Crystal, Case, Theory, Remark, Result
pristine Ru(0001), "band of the rock of CH3 bonded to three Ru (the lower in wavenumber of 2 such; one mode per cell) at the reacting site before the step Me* + H* → CH4 (earlier: CH4 dissociates at a bond to H), supercell cross-section 1.0 nm²", PBEsol, not checked against measurements, infrared band strength per cell for out-of-plane polarisation 0.4 km/mol
(2×1)-reconstructed Si(001) with all other surface sites left bare, "band of the symmetric Si-H stretch of SiH2 bonded to two Si (one mode per cell) at the reacting site before the step SiH2* → Si* + H2(g) (bridging the two atoms of one dimer (Si and Si)), supercell cross-section 2.4 nm²", r2SCAN+rVV10, not checked against measurements, infrared band strength per cell for out-of-plane polarisation 33 km/mol
(101) surface of α-cristobalite SiO2 with 4.9 Q³ silanols/nm², "band of the symmetric C-H stretch of CH3 bonded to C (one mode per cell) at the reacting site before the step O-Ru(EtCp)* + N2H4 → O-Ru(NHNH2)* + EtCpH (earlier: Ru(EtCp)(dmpd) binds at O-H and loses dmpd as Hdmpd; dmpd = 2,4-dimethylpentadienyl), supercell cross-section 1.6 nm²", r2SCAN+rVV10, not checked against measurements, infrared band strength per cell for out-of-plane polarisation 1.4 km/mol
hydroxylated α-Al2O3(0001) (15.3 bridging OH/nm²), "band of the Al-O stretch of OH bonded to two Al and Hf (mixed with the motion of the slab's own bonds; antisymmetric Al-O stretch of OH bonded to two Al; the lower in wavenumber of 2 such; one mode per cell) at the reacting site before the step O-H* + (O)2HfCl2* → (O)3HfCl* + HCl (earlier: HfCl4 binds at O-H and loses Cl as HCl, then the grafted group loses Cl as HCl to another O-H), supercell cross-section 1.4 nm²", PBEsol, "not checked against measurements; less sure, as it couples to atoms that were held; rough, from few k-points", "absolute IR intensity A per cell (E ∥ surface, both directions summed) 0.2 km/mol"
(0001) face of beta-Si3N4 carrying 6.0 NH2 sites and 6.0 NH sites per nm², "band of the antisymmetric N-H stretch of hydrogen-bonded NH2 bonded to Si (mixed with the antisymmetric N-H stretch of weakly hydrogen-bonded NH2 bonded to Si; one mode per cell) at the reacting site after the step Ru(dmbd)(CO)3 → Ru(dmbd)(CO)2* + CO (dmbd = 2,3-dimethylbutadiene), supercell cross-section 1.5 nm²", PBEsol, not checked against measurements; the product may have lower forms, infrared band strength per cell for out-of-plane polarisation 57 km/mol
bare Mo(110), "band of the in-plane vibration of H bonded to three Mo (mixed with the up-and-down vibration of H bonded to three Mo; 2 modes per cell) at the reacting site after the step NH3 → NH2* + H* (NH3 dissociates at a bond to H), 1.1 nm² cell", rev-vdW-DF2, not checked against measurements; the product may have lower forms, infrared band strength per cell for out-of-plane polarisation 0.4 km/mol
hydroxylated (-111) face of monoclinic-phase HfO2 with singly coordinated OH at 2.3 nm⁻² and bridging OH at 2.3 nm⁻², "band of the bend of OH bonded to Mo (mixed with the Hf-O stretch of O bonded to Hf and Mo; one mode per cell) at the reacting site after the step O-MoO2Cl* + H2O → O-MoO2(OH)* + HCl (earlier: MoO2Cl2 binds at O-H and loses Cl as HCl), supercell cross-section 1.3 nm²", r2SCAN+rVV10, not checked against measurements; the product may have lower forms, infrared band strength per cell for out-of-plane polarisation 120 km/mol